Simulation summary

compound; case; theory; shortest Li-Se distance [Å]
single Li atom on Se-deficient freestanding monolayer 1H-WSe2, two neighbouring Se atoms removed from the top surface; deposited from above, final relaxed position; r2SCAN+rVV10; 2.84